Calculated properties

- ScMnB4 in P6/mmm: r²SCAN atomic volume 9 Å³/atom
- Au3Y in P6_3/mmc: r²SCAN atomic volume 20 Å³/atom